First-principles data

Formula; Symmetry; Case; Method; Remark; Result
Co1 In2 Zr6; P-62m; Ta dopant on a Zr site (13-fold site), on 1 of 18 sublattice sites; HSE06; -; density of states within about 0.4 eV of the Fermi energy 0.816 states/eV per atom
ScMoO2; R-3m; (10-10) surface, 8.7 Å film; r²SCAN; doubtful: the cells may differ in a second way, such as a distortion that only some of them made, so their differences needn't come from the stated change; density of states within about 0.2 eV of the Fermi energy 0.354 states/eV per atom
C1 Mn2 Zn1; R-3m; -; HISS; -; theoretical energy band gap 0.00 eV
Fe1 Mn1 Ni4 Pt2; C2/m; Al dopant on a Fe site, on 1 of 4 sublattice sites; r²SCAN; -; energy of substitution -1.31 eV
BaSnPbTe3; C2/m; -; BLYP; doubtful: it includes the strain energy of another functional's geometry; energy of mixing ΔE_mix (reference states: BaPb2Te3 and BaSn2Te3, both in space group P-3m1) 0.718 meV atom⁻¹
Fe2 Ge2 Th1; I4/mmm; -; HSE03; -; theoretical energy band gap 0.00 eV
In3 La2 Te6 Y1(010); C2/m; t_film = 13.3 Å; HSE06; -; specific surface energy 0.46 J/m²
MgZrSb; -; (001) film, about 7 Å thick (on the ordered crystal's own axes); HSE06; -; density of states within about 0.2 eV of the Fermi energy 0.429 states/eV per atom
UFeC2; P4/nmm; -; r²SCAN; -; density of states within about 0.4 eV of the Fermi energy 0.863 states/eV per atom
Ag1 Ba1 S1 Se2 Y1; Cmcm; neutral Y on the Ag site, 36-atom supercell; r²SCAN; -; "mean outward relaxation of the nearest neighbours around the defect 0.054 angstrom; maximum atomic displacement in the host lattice 0.209 angstrom"
Bi4TeSeS; P21/m; -; r²SCAN+D3(BJ); -; "Se–neighbour distance averaged over the 3 closest atoms 2.876 angstrom; Te–neighbour distance averaged over the 3 closest atoms 3.051 angstrom"
As3 Ga3 In1 N1; Pm; neutral vacant As site (next to 2 Ga and 2 In), 32-atom supercell; HSE06; -; density of states within about 0.4 eV of the Fermi energy 0.098 states/eV per atom
Al12 Nb3 Ta1; P2/m; neutral Nb on the Al site (site 6 of 6), vs. pure elements, 32 atoms/cell; BEEF-vdW; doubtful: it includes the strain energy of another functional's geometry; formation energy E_f 1.32 eV
Cu3 Pt2; P4_2/m; neutral vacant Pt site, 40-atom supercell, Cu-rich conditions; MACE-MPA-0 (machine-learned potential); -; formation energy E_f 0.98 eV
Ca1 Pt2 Y1; Amm2; -; PBEsol; -; ΔE_f -1.01 eV atom⁻¹
Cr5 Mg1 Se8; I-4m2; -; PBEsol+DMFT; -; "maximum long-time d-shell magnetic moment in the paramagnetic phase 4.120 μB; largest instantaneous d-shell magnetic moment 4.237 μB"